thermal ALD Ru on Ru(0001), pulse sequence RuF5 → NH3 → H2, doses: 10 Pa for 2 s then 100 Pa for 10 s then 100 Pa for 10 s, with 5 s purges; a mean-field microkinetic model on rev-vdW-DF2 (worse than guessing on published processes) (remark: this model missed its lab check; by-products leave only because the model's crowding weakens their binding; the window has gaps); atomic layer deposition window, upper temperature (scanned 50–400 °C) 400 °C